Computed values

hexagonal calcium digermanide (space group P6/mmm); DFT (LDA); calculated density: 4.729 g/cc; average nearest-neighbour interatomic distance: 2.729 Å; unit cell dimension a: 4.314 Å; lattice constant c: 4.037 Å; average Ca-site bond length (12 nearest neighbors): 3.206 Å